First-principles data

Compound & Symmetry & Functional & Result \\
\hline
FrAuUTe3 & Cmcm, No. 63 & r²SCAN+rVV10 & hole effective mass along c 2.8 m0; effective hole mass parallel to a 4.1 m0 \\
Li3ClF2 & Immm, No. 71 & DFT-r2SCAN & effective hole mass parallel to a 0.43 m0; b-axis hole effective mass 16 m0 \\
LiAgSnBr4 & Imma, No. 74 & r²SCAN+rVV10 & hole effective mass along c 1.4 m0; effective hole mass parallel to a 2.0 m0; b-axis hole effective mass 3.0 m0 \\
C18H12BrN5O & P-1, No. 2 & r²SCAN+rVV10 & hole effective mass along a direction 14° from [110] 16 m0; hole effective mass at 22° from the normal to the bc plane 20 m0 \\